{"compound": "H interstitial at SiO2/4H-SiC interfaces on the two polar faces", "system": "0.6 Å into the amorphous SiO2 from interface 1, the Si face, (0001), of 4H-SiC against SiO2, bonded to 1 Si at charge +1, bonded to 1 Si at charge -1", "method": "TASK", "remark": "one site in one model; the same calculation in HSE06 missed its lab check", "effective correlation energy U_eff at charge state 0 [eV]": 1.11}